Simulation summary

Calculations on monoclinic Lu7GeNb7WO32 [P2] with a fit to the RPA's screening (on r2SCAN's bands) yield an inverse range of the screening of 1.43 Å⁻¹.
With a fit to the RPA's screening (on r2SCAN's bands), we obtain for orthorhombic calcium mercury cadmium fluoride CaHg2Cd3F12 [Pmm2] an inverse range of the screening of 1.44 Å⁻¹.
Calculations on C2O5F2 [P41212] with a fit to the RPA's screening (on r2SCAN's bands) yield an inverse range of the screening of 1.43 Å⁻¹.
With a fit to the RPA's screening (on r2SCAN's bands), we obtain for orthorhombic Be2PN3 [Cmc21] an inverse range of the screening of 1.51 Å⁻¹.